Computed values

Q: What does DFT (LDA) give for rhombohedral Ge3Sb2SeTe5 [R3m]?
A: The theoretical band gap is 0.00 eV.